| Formula | Space group | System | Theory | Result |
|---|---|---|---|---|
| PbGe2SSe2 | P-3m1 | - | GGA-PBEsol | lowest optical phonon at the zone centre (negative if imaginary) -67.00 cm⁻¹ |
| AlPS2Se2 | C2 | - | r2SCAN+D3(BJ) | lowest optical phonon at the zone centre (negative if imaginary) 68.62 cm⁻¹; mean electronic relative permittivity 5.452; long-wavelength refractive index (mean over directions) 2.335 |
| InHg2AgSe4 | I-42m | - | r2SCAN+SOC | calculated band gap 0.00 eV |
| ZnTi4 | I4/mmm | (100)-plane biaxial strain: +2.4% | r²SCAN | lowest optical phonon at the zone centre (negative if imaginary) 113.2 cm⁻¹ |
| AlRbSe2 | I4/mcm | - | optB88-vdW | hole mass (harmonic mean over directions) 0.652 m_e |
| MnRhPtSn | F-43m | - | r²SCAN | calculated band gap 0.00 eV |
| BiSbTe5 | Cm | - | DFT-LDA | lowest optical phonon at the zone centre (negative if imaginary) 37.95 cm⁻¹ |
| ZnGa2Te2Se2 | C2 | - | MACE-MPA-0 (machine-learned potential) | shear modulus (Hill average) 19.62 GPa; Young's modulus (Hill average) 49.75 GPa; highest zone-centre vibration of the computed cell 219.4 cm⁻¹; Poisson's ratio (Hill average) 0.268; longitudinal speed of sound in a polycrystal 3.472 km/s; transverse speed of sound in a polycrystal 1.955 km/s |